DFT results

Compound  Space group  Functional  Density of states within about 0.2 eV of the Fermi energy [states/eV per atom]
Ta4Pt5  #139  DFT-PBEsol  0.937